Calculated properties

[HSE06] 4H-SiC [P6₃mc], Mg at the Si position paired with F at an interstitial site, 4H polytype, charge +1, spin 1, on the quasi-cubic site of Si, about Cs symmetry, nucleus: Si with 4 C at 1.85 to 1.89 Å, 1.85 Å from the atom with the most spin, mean of 2 alike, the lower in isotropic coupling's size of 2 such (remark: the isotropic part lacks core polarization): ²⁹Si isotropic hyperfine coupling constant = 13.9 MHz, ²⁹Si dipolar hyperfine coupling T (A∥ = a_iso + 2T) = -0.17 MHz
[DD-PBE0 on HSE06 geometries] diamond cubic Si [Fd-3m], Pt on Si's site next to interstitial Li, charge -1, spin 1, about Cs symmetry, nucleus: Si with 1 Pt at 2.33 Å, 3 Si at 2.34 to 2.35 Å and 1 Li at 2.63 Å, 2.33 Å from the atom with the most spin (remark: the ground state is unsure; sensitive to the k-mesh; rough, as it's sensitive to the k-mesh; the isotropic part lacks core polarization): ²⁹Si isotropic hyperfine coupling constant = -3.15 MHz, ²⁹Si dipolar hyperfine coupling T (A∥ = a_iso + 2T) = -5.10 MHz